Simulation summary

We ran DFT-r2SCAN on the (011) surface plane of Bi4AlGaCs4 [Pnma, No. 62] and found that its ionization energy is 2.82 eV.

When the (10-1) surface plane of Ga2BeO4 [P21/m, No. 11] is calculated with DFT-r2SCAN, the ionization energy is 6.67 eV.

When the (001) surface of Tl2Ti2O5 [C2/m] is calculated with DFT-r2SCAN, the ionization energy is 5.42 eV.

When the (001) surface plane of PbAs2Te4 [P21/m, No. 11] is calculated with r2SCAN+rVV10, the ionization energy is 5.03 eV.

We ran DFT-r2SCAN on the (110) surface of Ni2Te3O8 [C2/c] and found that its ionization energy is 5.80 eV.

We ran DFT-r2SCAN on the (01-12) surface of Ta5Nb3O12 [R-3] and found that its ionization energy is 4.38 eV.

We ran DFT-r2SCAN on the (0001) surface plane of PbSb2O6-type SrSb2O6 and found that its ionization energy is 4.99 eV.

We ran r2SCAN+rVV10 on the (11-20) surface plane of GaZnAsS [R3m, No. 160] and found that its ionization energy is 5.44 eV.

When the (100) surface of PbTa2O6 [C2/c] is calculated with DFT-r2SCAN, the ionization energy is 5.58 eV.

We ran r2SCAN+rVV10 on the (10-12) surface plane of AgSrAs [P63/mmc, No. 194] and found that its ionization energy is 3.40 eV.

We ran DFT-r2SCAN on the (2-1-12) surface of ScAlTeO6 [P312] and found that its ionization energy is 7.14 eV.

When the (101) surface plane of GeO2 [I41/amd, No. 141] is calculated with DFT-PBEsol, the ionization energy is 7.92 eV.

When the (111) surface plane of Zr5Mg2O12 [P-1, No. 2] is calculated with DFT-r2SCAN, the ionization energy is 6.84 eV.

When the (110) surface plane of Ta3CaON5 [Cmcm, No. 63] is calculated with DFT-r2SCAN, the ionization energy is 5.04 eV.

When the (001) surface plane of W2HgSmO8 [P-1, No. 2] is calculated with r2SCAN+rVV10 (remark: 4f levels left out), the ionization energy is 6.61 eV.

When the (010) surface plane of GaCdHg2CuTe5 [C2221, No. 20] is calculated with r2SCAN+rVV10, the ionization energy is 4.93 eV.